According to HSE06, a Cu interstitial defect adjacent to B incorporated on the Si sublattice in alpha-quartz silicon(IV) oxide (charge -1, spin 1/2, about C2 symmetry, nucleus: O with 2 Si at 1.59 to 1.65 Å, 3.57 Å from the atom with the most spin, mean of 2 alike) (remark: this charge is never the stable one) has a principal ¹⁷O hyperfine value (smallest in size) of -8.91 MHz, a principal ¹⁷O hyperfine value (middle in size) of -9.04 MHz, a principal ¹⁷O hyperfine value (largest in size) of -14.4 MHz and a core-polarization part of the isotropic ¹⁷O hyperfine coupling of 1.05 MHz.
According to HSE06, Fe incorporated on the Hf sublattice in monoclinic hafnium(IV) oxide (charge +2, spin 3, about C1 symmetry, nucleus: O with 1 Fe at 2.21 Å and 2 Hf at 2.22 to 2.26 Å, 2.21 Å from the atom with the most spin) (remark: a lower, rearranged state exists) has a principal ¹⁷O hyperfine value (smallest in size) of 0.64 MHz, a principal ¹⁷O hyperfine value (middle in size) of 6.11 MHz, a principal ¹⁷O hyperfine value (largest in size) of -56.6 MHz and a core-polarization part of the isotropic ¹⁷O hyperfine coupling of 20.2 MHz.